| formula | symmetry | system | method | remark | result | lab value |
|---|---|---|---|---|---|---|
| Ga5Al2P7 | Cm | neutral Ga-on-P antisite (site 4 of 7), 42-atom cell, from the pure elements | LDA | doubtful: it includes the strain energy of another functional's geometry | defect formation enthalpy ΔH$_f$ 2.89 eV | - |
| Ag$_4$Al$_3$ | #160 | (11-20) facet, t$_{film}$ = 7.3 Å | LDA | - | electron work function 4.34 eV | - |
| MoPt$_4$ | #139 | (110) facet, t$_{film}$ = 3.9 Å | v2-sregTM | - | density of states within about 0.2 eV of the Fermi energy 1.401 states/eV per atom | - |
| PRhS | #198 | - | HSE06+BSE | - | median ħω of optical transitions 4.024 eV | - |
| N$_3$YZr$_2$ | #139 | (001) facet, t$_{film}$ = 13.9 Å | r²SCAN+D3(BJ) | - | density of states within about 0.2 eV of the Fermi energy 0.252 states/eV per atom | - |
| CoH$_6$K$_2$Mg | #164 | (11-20) facet, t$_{film}$ = 5.7 Å | PET-OMat-S (machine-learned potential) | - | γ$_{surf}$ 0.16 J/m² | - |
| Mg3Zn3S5Se | Cm | (010) surface, 11.8 Å film | HSE06 | - | calculated direct band gap 3.705 eV | - |
| B$_4$V$_3$ | #71 | (010) facet, t$_{film}$ = 7.5 Å | HSE06 | doubtful: it includes the strain energy of another functional's geometry | γ$_{surf}$ 4.51 J/m² | - |
| Cd$_2$K$_2$O$_4$Sr | #12 | - | HISS | - | calculated direct band gap 3.391 eV | - |
| LiNa$_3$NpO$_5$ | #8 | - | MACE-MPA-0 (machine-learned potential) | - | VRH shear modulus G 35.41 GPa; E$_{Hill}$ 86.04 GPa; maximum zone-centre vibrational frequency of the computational cell 645.6 cm⁻¹; excess enthalpy over a mechanical mixture of I4/m Na$_4$NpO$_5$ and I4/m Li$_4$NpO$_5$ 7.245 meV per atom; isotropic Poisson ratio (VRH) 0.215; longitudinal wave velocity of the polycrystalline aggregate 4.429 km s⁻¹ | - |
| CrAl4 | - | (101) film, about 12 Å thick ({215} on the underlying tetragonal axes), with Au for the outermost Al | HSE06 | - | density of states within about 0.2 eV of the Fermi energy 0.325 states/eV per atom; spin polarisation of the electronic states near the Fermi level -17.93 %; maximum site-projected spin moment 3.709 Bohr magnetons | - |
| Bi$_2$InO$_6$Sc | #146 | point defect Cd$_\text{Sc}$, doped with 25% cadmium | LDA | - | net spin magnetic moment per cell 1 Bohr magnetons; maximum site-projected spin moment 0.183 Bohr magnetons | - |
| Fe$_6$Ge$_2$Si | #189 | (10-10) facet, t$_{film}$ = 22.3 Å | HSEsol | - | electron work function 4.60 eV | - |
| Mg$_2$PdSc$_2$ | #139 | (110) facet, t$_{film}$ = 4.6 Å | PBEsol | - | calculated electronic band gap 0.00 eV | - |
| La2Pt3AgSn4 | P-4m2 | neutral Sn vacancy (site 1 of 3), 30-atom cell | PBEsol | - | density of states within about 0.4 eV of the Fermi energy 0.522 states/eV per atom | - |
| Ag3Al | P4/mmm | neutral Ag vacancy (site 3 of 4), 32-atom cell | OFR2 | - | density of states within about 0.4 eV of the Fermi energy 0.284 states/eV per atom | - |
| AuIn$_4$PdSr$_2$ | #38 | (010) facet, t$_{film}$ = 4.6 Å | HSE06 | - | calculated electronic band gap 0.00 eV | - |
| Al$_2$Cu$_2$STe$_3$ | #5 | - | PBEsol | - | hole effective mass m$_h$* harmonically averaged over directions 0.286 m_0; VRH shear modulus G 27.32 GPa; E$_{Hill}$ 71.78 GPa; isotropic Poisson ratio (VRH) 0.314; longitudinal wave velocity of the polycrystalline aggregate 4.457 km s⁻¹; polycrystalline shear wave velocity 2.321 km s⁻¹ | - |
| PtY$_2$ | #62 | (001) facet, t$_{film}$ = 4.4 Å | r2SCAN | - | electron work function 2.56 eV | - |
| CaS$_5$Sn$_2$ | #2 | (010) facet, t$_{film}$ = 12.8 Å | r2SCAN | - | γ$_{surf}$ 0.45 J/m² | - |
| Cd$_6$S$_2$Se$_3$Te | #156 | point defect Mg$_\text{Cd}$ (site 3 of 6), site fraction 1/24 | HSE06 | - | calculated largest gap near E$_F$ 0.679 eV; calculated occupied-unoccupied gap 0.679 eV; net spin magnetic moment per cell 0.000 Bohr magnetons; maximum site-projected spin moment 0.000 Bohr magnetons | - |
| CoCuSn$_2$ | #187 | point defect V$_\text{Co}^{0}$, 32-atom simulation cell, with respect to the elemental phases | HSE06 | doubtful: it includes the strain energy of another functional's geometry | defect formation enthalpy ΔH$_f$ -0.22 eV | - |
| LaPt6Ga4 | P-6m2 | Li substituting for Ga (9-fold site), 1 in 12 | r²SCAN+SOC | - | density of states within about 0.4 eV of the Fermi energy 0.380 states/eV per atom | - |
| Al2SiTe | I-42d | (110) surface, 14.7 Å film | optB88-vdW | - | IP 5.02 eV | - |
| Al$_3$Ba$_5$Ga$_2$Sn | #187 | - | PBEsol | - | density of states within about 0.4 eV of the Fermi energy 0.462 states/eV per atom; VRH shear modulus G 23.19 GPa; E$_{Hill}$ 56.92 GPa; elastic constant C$_{11}$ 68.47 GPa; elastic constant C$_{12}$ 16.10 GPa; elastic constant C$_{13}$ 18.66 GPa | - |
| kyanite (Al$_2$O$_5$Si) | - | point defect In$_\text{Si}$ (site 1 of 2), site fraction 1/4 | optB88-vdW | - | calculated largest gap near E$_F$ 3.927 eV; calculated occupied-unoccupied gap 0.404 eV | undoped Al2O5Si (kyanite, P-1): band gap = 9.4 eV (300 K, normal-incidence specular reflectance) |
| GeSiSn | #119 | point defect V$_\text{Ge}^{0}$, 30-atom simulation cell, with respect to the elemental phases | PBEsol | - | defect formation enthalpy ΔH$_f$ 1.92 eV | - |
| Pb3Se2Te | P2/m | (110) surface, 7.6 Å film | mBEEF | - | IP 5.18 eV | - |
| Al$_6$CuRu$_7$ | #123 | - | PBEsol | - | enthalpy of formation -0.46 eV per atom | - |
| Al$_3$Ga$_5$Sb$_8$ | #35 | - | SCAN+rVV10 | - | calculated largest gap near E$_F$ 0.459 eV; calculated occupied-unoccupied gap 0.459 eV | - |
| Fe$_3$MnN$_4$ | #121 | point defect Mn$_\text{Fe}^{0}$ (site 2 of 2), periodic cell with 32 atoms | r2SCAN | doubtful | density of states within about 0.4 eV of the Fermi energy 0.564 states/eV per atom; spin polarisation of the electronic states near the Fermi level -10.62 %; net spin magnetic moment per cell 9.457 Bohr magnetons; maximum site-projected spin moment 2.274 Bohr magnetons | - |
| Tl2MnBrCl5 | I4mm | - | vdW-DF-cx | - | maximum site-projected spin moment 2.708 Bohr magnetons | - |